Computed values

crystal & symmetry & case & method & non-dissociative H$_2$O adsorption energy with the r2SCAN functional [eV] \\
\hline
Hf11N12 & P-1 & (001) surface & r2SCAN & -0.72 \\
UFeIr2 & P4/mmm & (111) surface & r2SCAN & -0.82 \\
SrRh$_4$Ge$_6$(112) surface & I$\bar{4}$2m, tetragonal & - & r2SCAN & -0.94 \\
G-phase Nb$_6$Co$_{16}$Ge$_7$(110) surface & - & - & r2SCAN & -0.92 \\
Y$_3$GaO$_6$(110) surface & Cmc2$_1$, orthorhombic & - & r2SCAN & -1.17 \\
Gd$_3$Au$_2$In$_3$(11$\bar{2}$1) surface & P$\bar{6}$2m, hexagonal & - & r2SCAN & -0.91 \\
Sc$_2$CoIn(110) surface & P4/mmm, tetragonal & - & r2SCAN & -0.86 \\
perovskite LuGaO$_3$(121) surface & Pnma, orthorhombic & - & r2SCAN & -1.11 \\